LDA on r2SCAN+rVV10 geometries run on isolated slab with 12 metal-atom layers built from bulk non-polar Pbcn Hf₀.₅Zr₀.₅O₂ in the (101) orientation, 4.9 x 5.7 x 5.2 Å reference cell for hkl, interleaved Hf and Zr planes, uncovered surfaces (remark: not checked against measurements; it may have no barrier to the lower form; only metastable) finished: E_surf (mean of both faces) = 1.61 J/m^2, relative energy with the bulk monoclinic (P21/c) phase set to zero = 537.8 meV per cation, vacuum-level difference ΔE_vac between the two sides (absolute value) = 0.06 eV
LDA on r2SCAN+rVV10 geometries run on a free-standing (110) film of 4 cation layers cut from polar orthorhombic (Pca21) ZrO2, polar axis c, bare (remark: not checked against measurements; it may have no barrier to the lower form; only metastable) finished: E_surf (mean of both faces) = 1.65 J/m^2, relative energy with the bulk monoclinic (P21/c) phase set to zero = 994.9 meV per cation, vacuum-level difference ΔE_vac between the two sides (absolute value) = 0.00 eV
PBEsol on r2SCAN+rVV10 geometries run on unsupported 6-cation-layer slab model of the rutile (P42/mnm) GeO₂ (101) surface, (2×1) surface cell, 2 × (O → NH) substitution per face per 46 Å² (remark: not checked against measurements) finished: E_surf (mean of both faces, relative to the crystal and free NH3 and H2O at 0 K) = 1.40 J/m^2, ΔE_f with respect to the bulk rutile (P42/mnm) phase and free NH₃ and H₂O at 0 K = 336.6 meV per cation, E(products) − E(reactants) per O replaced by NH when the bare slab reacts with NH₃ and liberates H₂O = -0.304 eV
PBEsol on r2SCAN+rVV10 geometries run on freestanding (001)-oriented antipolar Pbca HfO₂ thin film with a thickness of 4 cation layers, indices based on a 10.0 × 5.2 × 5.0 Å unit cell, bare surfaces (remark: not checked against measurements; it may have no barrier to the lower form; only metastable) finished: E_surf (mean of both faces) = 1.78 J/m^2, relative energy with the bulk monoclinic (P21/c) phase set to zero = 764.1 meV per cation, vacuum-level difference ΔE_vac between the two sides (absolute value) = 0.00 eV